Calculated properties

Crystal	Symmetry	System	Theory	Remark	Result
Cs adatom on a free-standing 1H-MoSe2 monolayer containing a single top-layer Se vacancy	-	-	RPBE on r²SCAN+rVV10 geometries	the same calculation in r2SCAN+rVV10 missed its lab check	Eb at the lowest-energy site, relative to the free atom (positive = bound) 2.06 eV; relative energy of the permeation transition state (reference: isolated atom) 7.58 eV; energy relative to an adatom on the pristine sheet at its deepest site -1.06 eV; energy at the through-sheet saddle point with respect to an adatom on the defect-free sheet 8.59 eV
gas-phase reaction TaHCl4 → TaCl4 + H	-	-	ωB97M-V//PBE0-D3(BJ)	not checked against measurements	reaction enthalpy for bond cleavage at 298 K 237.1 kJ/mol; Gibbs free energy of reaction at 298 K and 1 bar 203 kJ/mol; Gibbs free energy of reaction at 500 K and 1 bar 179 kJ/mol; Gibbs free energy of reaction at 700 K and 1 bar 156 kJ/mol
Ga-Nb co-doped m-ZrO2 (P21/c), 3.12 cat% Ga and 3.12 cat% Nb	-	relaxed lattice parameters and positions (zero stress), one Zr30GaNbO64 SQS, no configurational averaging	LDA	not checked against measurements	direction-averaged optical permittivity 5.34
GaN(000-1):H	-	reaction Ga(CH3)3(g) + H* → Ga(CH3)2* + CH4(g) (exchange with a surface group; the molecule's C atom bonds to the surface group's H atom, and the rest of the molecule stays on the surface) at a surface N atom, fractional H surface coverage 0.75, slab supercell with 1.05 nm² surface area per side	r²SCAN+rVV10	not checked against measurements	adsorption energy before reaction, E(adsorbed) − E(separated) -1.78 eV; net reaction energy including product desorption, from separated reactants to separated products -1.01 eV; E(adsorbed products) − E(separated reactants), before desorption -1.18 eV; desorption energy of the gaseous product 0.17 eV
rutile TiO2 supercell (8 formula units) with 1 In and 1 V substituting for Ti atoms	-	lowest in energy of the arrangements tried, relaxed to σij = 0, P1 space group, indexed on the ideal rutile cell with a ≤ b	r²SCAN+rVV10	this method missed its lab check; the cell is polar, so this may be a frozen ferroelectric's response; undoped rutile TiO2 comes out much too soft	ω_soft (E ∥ a) 91 cm^-1; wavenumber of the soft transverse optical phonon polarised along b 136 cm^-1; frequency of the soft mode polarized along c 126 cm^-1; a-axis soft-mode contribution normalized to the a-axis ionic dielectric constant 0.12; b-axis soft-mode contribution normalized to the b-axis ionic dielectric constant 0.17; relative contribution of the soft mode to the lattice dielectric constant along c 0.11
slab model of the monoclinic ZrO2 (011) surface (P21/c, free-standing, 8 cation layers)	-	2 H2O(ads) per side per cell, cell area 38 Å²	r²SCAN+rVV10	not checked against measurements	mean surface M–(μ_3-O) bond distance 2.10 Å; mean net Bader charge of surface O coordinated to 3 metal atoms -1.32 e; average bond length d_avg between surface OH and its 1 coordinating cation 2.00 Å; net Bader charge averaged over surface OH units each bonded to 1 metal ion -0.67 e; mean d(M–OH) for surface OH bonded to 2 cations 2.15 Å; mean Bader charge of surface μ_2-OH -0.68 e
α-cristobalite SiO2(101) with 4.9 single silanols per nm²	-	etch step (*O)SiF3 + CH3F(g) → *OCH3 + SiF4(g) (CH3F breaking the last Si-O back bond; once the site has reacted with 2 HF), 1.63 nm² cell	r²SCAN+rVV10	the saddle covers only a later part of the step	outward dipole moment of the cell at the TS relative to the unreacted surface -0.27 e Å
ruthenium (0001) surface with an ordered (2×2) oxygen adlayer in hcp hollows at 1/4 monolayer coverage	-	reaction SiMe3(NMe2) → SiMe3* + NMe2* (SiMe3(NMe2) = (dimethylamino)trimethylsilane), lateral cell area 1.01 nm², under 10 Pa of gas	transition-state theory on optB88-vdW//r²SCAN+rVV10	r2SCAN+rVV10 missed its lab check on sticking probabilities; a higher saddle may lie on the way; with estimated vibrations	log10 of the forward rate constant from the adsorbed state (s⁻¹) at 250 °C 5.1
one K atom on free-standing pristine monolayer 1H-TaS2	-	where it lands	rev-vdW-DF2	the same calculation in r2SCAN+rVV10 missed its lab check	distance from the sheet's mid-plane 3.93 Å
β-Ga2O3	#12	Li–Li defect pair (Li_i–Li_Ga), energetically preferred configuration in each charge state	r²SCAN	not checked against measurements	relaxation volume of the defect with charge -1, electron chemical potential at the VBM 7.2 Å3; relaxation volume for q = -1, EF at the CBM 0.0 Å3; biaxial strain coefficient of the formation energy ((001) plane, tensile strain positive) in charge state -1, Fermi energy at the valence-band maximum -173 meV/%; formation energy strain slope, uniaxial tension ∥ [100], q = -1, EF − E_VBM = 0 -102 meV/%
Mg3In	#194	r2SCAN-relaxed structure	HSE06 + Boltzmann transport with a constant relaxation time	the same calculation in r2SCAN missed its lab check on Hall coefficients for a constant mean free path; the mean Hall coefficient's sign depends on the scattering that is assumed	ordinary low-field Hall coefficient RH for B ∥ a at 295 K (negative for electrons) -0.171 ×10⁻¹⁰ m³/C; initial slope dρ_H/dB of the ordinary Hall resistivity at 295 K for B ∥ c (negative if electron-like) -0.982 ×10⁻¹⁰ m³/C; orientation-averaged normal Hall coefficient at 295 K (low field, negative for n-type conduction) -0.441 ×10⁻¹⁰ m³/C
Si(100)-(2×1) with H-Si-Si-H surface dimers	-	reaction Si-H* + Mo(NtBu)2(NMe2)2 → Si-Mo(NtBu)2(NMe2)* + HNMe2 (ligand exchange on a hydrogen-ended surface), 1.18 nm² supercell	rev-vdW-DF2//r²SCAN+rVV10	not checked against measurements	adsorption energy before reaction, E(adsorbed) − E(separated) -0.70 eV; net reaction energy including product desorption, from separated reactants to separated products -0.46 eV
amorphous In-Ga-Zn oxide (In:Ga:Zn = 2:1:3)	-	O atom (bonded to 2 In, 1 Ga and 1 Zn at 1.94 to 2.24 Å), defect-free, quenched sample 2	r²SCAN	such values missed their lab check; a learned potential made the glass	NQCC C_Q for ¹⁷O 2.61 MHz; quadrupole asymmetry parameter η 0.47
a free-standing (11-20) film of 10 cation layers cut from wurtzite (P63mc) ZnO	-	with 3 HF taken up on each face per 29 Å² cell	r²SCAN+rVV10	not checked against measurements	polar displacement at the film center normalized to the bulk value (along the bulk polar direction) 101 %; magnitude of the in-plane relative cation–anion displacement in the middle of the slab 0.628 Å; magnitude of the out-of-plane cation off-centering relative to the anions at the slab center 0.000 Å
removal of one hydrogen atom from an isolated SeH(SH) molecule to leave Se(SH)	-	-	PBE0-D3(BJ)//ωB97X-D3(BJ)	not checked against measurements	bond dissociation energy (BDE) at 0 K 2.74 eV
amorphous InGaZnO4	-	Zn atom (neighbours O at 1.91, 2.01 and 2.03 Å; H at 1.67 Å; nearest metal Zn at 2.98 Å; 1.67 Å from the defect) at interstitial H (charge -1; as H on metal; nearest metals Zn at 1.7 Å, Zn at 1.7 Å, Zn at 2.6 Å, Zn at 2.8 Å and Zn at 3.3 Å)	HSE06 on r²SCAN geometries	such values missed their lab check; a learned potential made the glass; usually not the lowest form at this charge; includes a lasting rearrangement of the glass; the sign means little, as η is near 1	⁶⁷Zn NQCC (C_Q) 19.8 MHz; quadrupole asymmetry parameter η 0.94
2H-MoS2	-	H–C defect pair (H_i–C_S), 2H polytype, at the measured lattice, charge -1, atom: C with 1 H at 1.09 Å and 3 Mo at 2.11 Å, part of the defect	r²SCAN ΔSCF	such values missed their lab check	ΔEB(C 1s) relative to C_S (q = -2) 0.96 eV; C 1s BE shift due to initial-state effects, relative to the C-on-S defect at q = -2 0.54 eV; final-state contribution to the C 1s core-level shift relative to C on the S site in charge state -2 0.42 eV
Cu at the Σ7 (321)[-111] symmetric tilt grain boundary in fcc Rh	-	substituting for Rh, 1.23 solute atoms per nm²	LAK + Landauer transport	the same calculation in r2SCAN missed its lab check on pure metals' clean boundaries; may not be converged	added area-specific resistance vs. the undoped boundary -0.016 fΩ m²; specific resistance (resistance × area) 0.479 fΩ m²; 1 − T̄ (T̄ = mean electron transmission probability) 52.7 %; ballistic Landauer conductance per unit area 1.101 ×10¹⁵ S/m²
reaction TiBr* + H* → Ti* + HBr* on Si-terminated C49-TiSi2(021) (axes a < c < b)	-	-	harmonic transition-state theory on r²SCAN+rVV10//rev-vdW-DF2	the same calculation in rev-vdW-DF2 missed its lab check on barriers; only an estimate, as no saddle converged	log10 of the forward rate constant in s⁻¹ at 200 °C, per site at unit coverages -14.7; log10 of the forward rate constant in s⁻¹ at 300 °C, per site at unit coverages -9.8; log10 of the forward rate constant in s⁻¹ at 400 °C, per site at unit coverages -6.4; log10 of the reverse rate constant in s⁻¹ at 300 °C, per site at unit coverages 11.9
cuprite (Cu2O)	-	Zr at the Cu position	HSE06	this charge state isn't settled	distance between Zr and its nearest neighbor O in the +3 charge state 2.00 Å; off-centre displacement of the Zr atom at charge +3 1.27 Å; distance between Zr and its nearest neighbor O in the +1 charge state 1.97 Å; off-centre displacement of the Zr atom at charge +1 1.63 Å
4H-SiC (P63mc) with Al on 1.56% of the Si sites (7.6×10²⁰ cm⁻³)	-	periodic array of neutral dopants, site beside 4 C (hexagonal), at the undoped r2SCAN lattice, site symmetry 3m, no spin-orbit coupling	TASK on r²SCAN geometries	not checked against measurements; another form is close in energy, and other methods may prefer it	penetration of the Fermi level into the valence band of the impurity-free host with as many holes in a uniform negative background 0.138 eV
TiN(001)/a-HfO2/TiN(001) MIM structure with 5.2 added oxygen atoms per nm²	-	Hf atom (bonded to 6 O at 1.95 to 2.20 Å; bonded to the added O; 3.9 Å into the amorphous HfO2 from the electrode's outer plane) at interstitial O (4.3 Å into the amorphous HfO2 from the electrode's outer plane) in a stack	PBEsol ΔSCF on r²SCAN geometries	atoms' shifts narrowly missed their lab check; one small model of the interface; the stack has a lower, rebuilt form; includes a wider rearrangement of the stack; atoms move off their sites; the shift's zero is unsure by a few tenths of an eV; the frozen core made Hf's shifts 21% too large in test molecules	Hf 4f binding energy shift with respect to the average in defect-free amorphous HfO2 at 3–5.5 Å from the metal -0.24 eV; initial-state Hf 4f binding-energy shift with respect to the mean peak position 3–5.5 Å from the metal in amorphous HfO2 without the defect -0.29 eV; Hf 4f ΔBE, final-state part (ref. mean line 3–5.5 Å from the metal in defect-free a-HfO2) 0.05 eV
gas-phase reaction Ni(EtCp)2 → Ni(EtCp)(CH3) + cyclo[C(CH2)CHCHCHCH]	-	-	r²SCAN+rVV10//PBE0-D3(BJ)	not checked against measurements	ΔHr(T = 298 K) 264.6 kJ/mol
Al self-interstitial migration along the CsCl-type NiAl Σ3[1-10](112) STGB	-	-	RPBE	not checked against measurements; a path might leave an antisite behind; the defect's lowest form includes an antisite, and might come apart	excess migration barrier over bulk for the easiest direction 0.54 eV; migration barrier in the easiest direction minus the bulk's, plus the segregation energy -0.75 eV